Calculated properties

According to MACE-MPA-0 (machine-learned potential), Li2LaCd (#225) has a bulk modulus K of 23 GPa.

At the B3PW91 level, CdHgSe2 (P3m1) (on the lattice of CdHgS2) shows a computed band gap of 1.1 eV.

At the GGA-PBE level, TiWO5 (#31) (biaxially strained by -1.6% in the (001) plane) shows an elastic strain energy of 5.004 meV atom⁻¹ and a mean in-plane stress (negative in compression) of -3.831 GPa.

According to EAM (force field), Fe4PtNi3 (#139) has a shear modulus (VRH average) of 49.79 GPa, a Young's modulus (Voigt–Reuss–Hill average) of 135.3 GPa, a c11 of 271.9 GPa, a c12 of 57.79 GPa, a c13 of 145.0 GPa and a c33 of 194.9 GPa.